Formula; Space group; Case; Method; Remark; Result; experiment
F2 Ga1 O6 Sc1 Se2; Pm, no. 6; keeping the LuScSe2O6F2 lattice; r²SCAN+D3(BJ)-ATM; -; "mean electronic dielectric constant ε_∞ 3.290; isotropically averaged refractive index n(λ → ∞) 1.814"; -
zinc-blende CdS; F-43m; -; r²SCAN+D4; -; "mean electronic dielectric constant ε_∞ 5.488; isotropically averaged refractive index n(λ → ∞) 2.343; optical anisotropy Δn (n_e − n_o) 0.000"; "electronic permittivity = 5.27 (zincblende), refractive index = 2.5 (hawleyite, at 589 nm); CdS (P63mc): size of the birefringence = 0.018 (single crystal, at 650 nm)"
Sc4GaN5; Immm; -; PBEsol; doubtful; "mean electronic dielectric constant ε_∞ 10.80; mean phonon thermal conductivity κ_ph at a temperature of 300 K 7.183 W m-1 K-1; direction-averaged lattice contribution to the thermal conductivity at room temperature with every element isotopically pure 7.199 W m-1 K-1; isotropically averaged refractive index n(λ → ∞) 3.286"; -
Sr2PtO4; Cmmm; -; r2SCAN; -; "mean electronic dielectric constant ε_∞ 4.047; isotropically averaged refractive index n(λ → ∞) 2.012"; -
Ag3 As2 O8 Sc1; C2/m, no. 12; under uniaxial strain of +3% in the [010] direction; PBEsol; doubtful; "mean electronic dielectric constant ε_∞ 4.769; isotropically averaged refractive index n(λ → ∞) 2.184"; -
Cl6 Hg1 Pb1; R-3, no. 148; keeping the HgSnCl6 lattice; PBEsol; doubtful; "mean electronic dielectric constant ε_∞ 6.535; isotropically averaged refractive index n(λ → ∞) 2.556"; -
Ag1 Au1 Cs2 K1 P2 Rb1; P1, no. 1; -; r2SCAN; doubtful; "mean electronic dielectric constant ε_∞ 6.059; isotropically averaged refractive index n(λ → ∞) 2.461"; -
Mg3Zn3GeO8; C2/m; -; PBEsol; -; "mean electronic dielectric constant ε_∞ 3.942; isotropically averaged refractive index n(λ → ∞) 1.986"; -
Ba1 Se4 W1; I4_1/amd, no. 141; -2% (001) biaxial strain; r2SCAN; doubtful; "mean electronic dielectric constant ε_∞ 5.241; isotropically averaged refractive index n(λ → ∞) 2.289"; -
Ag1 Cl7 Cs2; I4/mmm, no. 139; -; PBEsol; doubtful; "mean electronic dielectric constant ε_∞ 5.897; isotropically averaged refractive index n(λ → ∞) 2.429"; -
S4 Te1 Tl2; I4/m, no. 87; -; r2SCAN; -; "mean electronic dielectric constant ε_∞ 8.962; isotropically averaged refractive index n(λ → ∞) 2.994"; -
SrInAlSe4; P4/nbm; -; r²SCAN+D3(BJ)-ATM; -; "mean electronic dielectric constant ε_∞ 5.537; isotropically averaged refractive index n(λ → ∞) 2.353; optical anisotropy Δn (n_e − n_o) 0.283"; -